Simulation summary

With RPBE, we obtain for the Pd6Ac2Si (0001) surface in P-3m1, trigonal (remark: on (0001), C next to Pd, O to Ac and Pd) a DFT-RPBE CO2 dissociation barrier relative to the adsorbed molecule of 1.78 eV, an E_a(CO2(g) dissociative adsorption, RPBE) of 1.47 eV, an E_ads(dissociated CO2, adjacent fragments, RPBE) of 1.06 eV and a DFT-RPBE transition state energy for dissociative chemisorption of CO2 of 1.47 eV.
Calculations on the (011) surface of La2Pd6Si in Immm with RPBE (remark: on (011), next to La and Pd) yield a DFT-RPBE CO2 dissociation barrier relative to the adsorbed molecule of 1.43 eV, an E_a(CO2(g) dissociative adsorption, RPBE) of 0.93 eV and a DFT-RPBE transition state energy for dissociative chemisorption of CO2 of 0.93 eV.
With RPBE, we obtain for the Cu7V10Mg (001) surface in Amm2, orthorhombic (remark: on the MgCu side of (001), C next to Cu, O to Mg) a DFT-RPBE CO2 dissociation barrier relative to the adsorbed molecule of 0.91 eV and a DFT-RPBE transition state energy for dissociative chemisorption of CO2 of 0.20 eV.
Calculations on the Nb3YSe6 (0001) surface in P6_322, hexagonal with RPBE (remark: on (0001), next to Y) yield a DFT-RPBE CO2 dissociation barrier relative to the adsorbed molecule of 0.92 eV, a DFT-RPBE transition state energy for dissociative chemisorption of CO2 of -0.17 eV and an E_ads(dissociated CO2, adjacent fragments, RPBE) of -0.41 eV.